Computed values

Q: What does r2SCAN on HSE06 geometries give for a vacancy of Ge next to a vacancy of Ge in diamond-cubic Ge in Fd-3m (at the measured lattice, charge -2, spin 1, about C2h symmetry, nucleus: Ge with 4 Ge at 2.45 to 2.46 Å, 6.19 Å from the atom with the most spin, mean of 4 alike) (remark: the ground state is unsure; probably depends on the cell's size; the isotropic part lacks core polarization)?
A: The isotropic ⁷³Ge hyperfine coupling a is -5.16 MHz and the axial ⁷³Ge hyperfine coupling b (A∥ = a + 2b) is -0.41 MHz.